We ran WC on Ta₂WFe (space group P4/mmm, no. 123) (non-spin-polarized) (remark: doubtful: it includes the strain energy of another functional's geometry) and found that its E − EFM (reference started ferromagnetic) is 0.48 meV per Fe atom.

When Fe2AlGe (space group Fmm2) (spins alternating (001) planes) is calculated with BEEF-vdW (remark: doubtful: it includes the strain energy of another functional's geometry), the E − EFM (reference started ferromagnetic) is -0.01 meV per Fe atom.